Within rev-vdW-DF2, orthorhombic lithium gold sulfide LiAuS [#70] is found to have a density of 6.90 g/cm³ and an energy above competing phases of -2 meV/atom.
The (112) face of tetragonal La-Au-In compound LaAu₃In₄ [#123] was studied in DFT (PBEsol), where its work function equals 4.1 eV.
Within Boltzmann equation in r²SCAN, tetragonal AgCuHgSnS₄ [#82] (temperature: 300) is found to have a mean width of the phonons, as a share of their frequency, at 300 K by the Boltzmann equation in r2SCAN of 4.33 % and a share of the lattice thermal conductivity that is tunnelling between modes at 300 K by the Boltzmann equation in r2SCAN of 12.81 %.
orthorhombic tin vanadium oxide SnVO₄ [#65] was studied in r2SCAN meta-GGA, where its volume equals 11 Å³ per atom.
orthorhombic Ho₃AsS₂ [#71] was studied in r2SCAN meta-GGA, where its bulk modulus equals 98 GPa.
Within r2SCAN meta-GGA, the (105) face of orthorhombic sodium gadolinium sulfide NaGd₄S₅ [#71] is found to have a surface energy of 0.6 J/m².
The (11-20) face of trigonal lead manganese chloride PbMn₂Cl₆ [#162] was studied in r²SCAN+U+rVV10, where its surface energy equals 0.3 J/m².
Within r2SCAN meta-GGA, tetragonal V-Pd compound VPd [#123] is found to have a bulk modulus of 146 GPa.
Within HSE06 with spin-orbit coupling where it matters, over all directions, stannite Cu₂CdSiTe₄ [#121] is found to have a mean electron mass of 0.25 electron masses.
Within r²SCAN+rVV10, Mn8Ge [Fmmm] (remark: the magnetic order is undecided) is found to have a largest atomic moment of 3.64 μB, a magnetisation of 0.55 T and a size of the spin polarisation at Fermi level of 7 %.
orthorhombic yttrium ruthenium boride YRuB₂ [#62] was studied in PBEsol with the coupling to phonons, where its Sommerfeld coefficient γ equals 13.49 mJ/(mol K²).
Ruddlesden-Popper Sr₃Fe₂O₆ was studied in r²SCAN+U, where its net moment equals 0.0 μB per atom.